Simulation summary

ωB97M-V//ωB97X-D3(BJ) run on gas-phase reaction Si(CH3)2(N(CH3)2)2 + SiF(OSiH3)3 → SiF(CH3)2(N(CH3)2) + Si(OSiH3)3(N(CH3)2), second reactant: a molecular model of a fluoride; surface modeled: silica finished: Eckart tunneling factor at the highest transition state (100 °C) = 1, Eckart tunneling factor at the highest transition state (200 °C) = 1, Eckart tunneling factor at the highest transition state (300 °C) = 1, Eckart tunneling factor at the highest transition state (400 °C) = 1
LAK on r²SCAN geometries run on amorphous InGaZnO₄ cooled from the melt at 270 K/ps, O atom (bonded to 1 In, 1 Ga and 2 Zn; 2.79 Å from the defect) at interstitial H (charge -1; as H on metal; nearest metals Zn at 1.7 Å, Zn at 1.7 Å, Zn at 2.4 Å, Zn at 2.5 Å and Zn at 3.0 Å) (remark: such values missed their lab check; a learned potential made the glass; usually not the lowest form at this charge) finished: quadrupole coupling C_Q of ¹⁷O = 1.93 MHz
B2GP-PLYP-D3(BJ)//ωB97X-D3(BJ) run on gas-phase dissociation SnH2(vinyl) → SnH(vinyl) + H (remark: not checked against measurements) finished: bond dissociation energy at 0 K = 1.81 eV
r²SCAN+rVV10 run on rhombohedral Sb2Te3 (space group R-3m), P on Sb's site finished: Bader charge of the P atom (defect charge 0) = -0.03 e
DD-RSH-CAM run on FeSi-type RuSi (space group P2₁3), P(Si) center (remark: an unsure finite-size correction; spin-orbit coupling matters here, and is left out; a less sure level; this method missed its lab check) finished: transition level above valence band (+1/0) = 0.31 eV, transition level below conduction band (+1/0) = 0.16 eV
DFT-r2SCAN run on In-Ga-Zn oxide (amorphous, 1:3:6 metal atomic ratio), Zn atom (bonded to 5 O; 3.28 Å from the defect) at an O vacancy holding one H (charge -1; as H on metal; the missing O was bonded to 1 Ga and 3 Zn; nearest metals Ga at 1.8 Å, Zn at 1.9 Å, Zn at 2.2 Å, Zn at 2.6 Å and Zn at 3.3 Å) (remark: not checked against measurements; a learned potential made the glass; metals trap two of the electrons, and in HSE06 such forms are almost never as stable as charge +1; without the cell's charged background, about 0.2 eV higher per unit of positive charge; with the core hole its sign may differ) finished: initial-state Zn 1s binding-energy shift (relative to its element's mean in the defect-free film) = 0.02 eV, initial-state Zn 1s binding-energy shift (relative to the same atom without the defect) = 0.10 eV
r²SCAN+rVV10 run on w-GaN with 18.8% Si and 6.25% compensating vacancies on the cation sublattice, relaxed lattice parameters and positions (zero stress), one Ga₃₆Si₉N₄₈ SQS, no configurational averaging (remark: not checked against measurements) finished: lattice constant a = 3.128 Å, lattice constant c = 5.102 Å
rev-vdW-DF2 run on splitting of chemisorbed CH₄ into adsorbed CH₃ and a hydrogen adatom on Si-terminated CoSi₂(111) (remark: the barrier may be too low, as DFT didn't follow the whole path) finished: C-H distance in the transition state (breaking bond) = 1.57 Å, magnitude of the transition state's imaginary frequency (rigid slab) = 686 cm-1, net Bader charge on the adsorbate in the transition state = -0.29 e, zero-point correction to the forward barrier = -0.09 eV
DFT-r2SCAN run on Si₂Zr (space group Cmcm), Hᵢ center, alternative low-energy configuration, H coordinated to 1 Si and 2 Zr, 1.47 Å from the closest Si site of the defect-free lattice finished: Bader charge of H = -0.69 e, Bader volume of H = 5.2 Å³
r²SCAN+rVV10 run on Si(111) terminated with 1 ML H (one per top Si atom) and loaded with 5.2 HF/nm², removal of one surface atom as SiF3(g), cell area 1.15 nm² (remark: not checked against measurements; a rebuilt layer, which a real surface needn't reach; an upper bound) finished: removal energy (at the easiest site found, with any ligands taken from the surface) = 3.45 eV
HSE06-D3(BJ)//r²SCAN+rVV10 run on Cu₂O(100) surface bearing 5.6 bridging OH groups per nm², representing the native oxide of copper, reaction [C2H3O2]* + MoCl5 → Cl* + [C2H3O2]MoCl4* at a full inhibitor layer of acetic acid (bound by AcOH + OH* → C2H3O2* + H2O; 5.6 per nm²), less one molecule per cell,, supercell area of 1.43 nm² (remark: not checked against measurements; in the adsorbed product the ligand only bridges to the surface) finished: reaction energy (from the separated reactants to the adsorbed products) = -1.83 eV
DFT-r2SCAN run on Cl substituting for Co at the coincidence interface of B20 CoSi(001) with Ta-terminated WC-type TaN(0001), interfacial solute density of one atom per 1.54 nm², 8:21 surface cells in coincidence at 0°, TaN side strained by -0.5% and -1.5% (remark: not checked against measurements; an idealized interface, with no sites tried inside the TaN; the host has moments that may be an artifact; the interface was relaxed in a higher electronic state; the conductor would break within itself first) finished: free-surface segregation energy from a substitutional site in bulk CoSi (negative if bound) (solute on the CoSi fracture surface) = -7.96 eV
transition-state theory on rev-vdW-DF2//r²SCAN+rVV10 run on bare (110) face of tungsten, MoCl5 adsorbed on a full inhibitor layer of methanethiol (bound by MeSH → CH3S* + ½ H2; 8.1 per nm²), less one molecule per cell,, supercell area of 1.48 nm² (remark: not checked against measurements; each molecule is taken to wait as the bound ion; the adsorbed precursor is ionized, so this holds only at about one per cell; the reference layer relaxed to a lower form; with estimated vibrations) finished: Arrhenius activation energy of molecular desorption (400 °C) = 1.90 eV, log10 of the rate constant of molecular desorption in s⁻¹ (250 °C) = -1.5, log10 of the rate constant of molecular desorption in s⁻¹ (400 °C) = 2.6, log10 of the rate constant of molecular desorption in s⁻¹ (550 °C) = 5.2
transition-state theory with Eckart tunneling on ωB97M-V//ωB97X-D3(BJ) run on gas-phase oxidative addition RhCp + NH3 → RhH(NH2)Cp (remark: this method missed its lab check on rates; needs a change of spin, so may be far slower; may be far slower at low pressure) finished: log10 of the rate constant in cm³ molecule⁻¹ s⁻¹ (100 °C, triplet path, high-pressure limit) = -16.5, log10 of the rate constant in cm³ molecule⁻¹ s⁻¹ (200 °C, triplet path, high-pressure limit) = -15.7, log10 of the rate constant in cm³ molecule⁻¹ s⁻¹ (300 °C, triplet path, high-pressure limit) = -15.1, log10 of the rate constant in cm³ molecule⁻¹ s⁻¹ (400 °C, triplet path, high-pressure limit) = -14.6
r²SCAN with half a core hole run on In-Ga-Zn oxide (amorphous, 2:1:2 metal atomic ratio), O atom (neighbours Zn at 1.88 Å (which has 3 O), Zn at 1.94 Å (4 O), In at 2.03 Å (6 O); 3.02 Å from the defect) at an O vacancy (charge 0; the missing O was bonded to 1 In and 3 Zn; nearest metals Zn at 1.5 Å, Zn at 1.6 Å, In at 2.0 Å, Zn at 3.1 Å and Ga at 3.6 Å), broadening width 1 eV, energies corrected to reproduce the experimental peak in ZnO (remark: not checked against measurements; a learned potential made the glass) finished: peak cross-section of the O K-edge absorption (1st of 5 peaks) = 0.99 Mb, peak cross-section of the O K-edge absorption (2nd of 5 peaks) = 0.87 Mb, peak cross-section of the O K-edge absorption (3rd of 5 peaks) = 0.86 Mb, peak cross-section of the O K-edge absorption (4th of 5 peaks) = 0.72 Mb, peak cross-section of the O K-edge absorption (5th of 5 peaks) = 0.44 Mb
DFT (LDA) run on wurtzite ZnO with Na on 8.33% of the cation sites and In on 8.33% of the cation sites, stress-free, one quasi-random Zn40Na4In4O48 cell, single domain (remark: not checked against measurements; the gap is narrow, which makes responses unsure) finished: piezoelectric constant e33 = 1.40 C/m², piezoelectric constant e31 = -0.67 C/m², piezoelectric constant e15 = -0.53 C/m², piezoelectric constant e31,f of a clamped film = -1.49 C/m²